Simulation summary

[r2SCAN+rVV10] C11b WSi₂: adhesion energy per unit area on GaN(10−10) at the r²SCAN+rVV10 level = 2.93 J/m², γ_int with GaN(10−10) (r2SCAN+rVV10) = 2.13 J/m², adhesion-to-cohesion ratio for contact with GaN(10−10) at the r²SCAN-rVV10 level = 0.49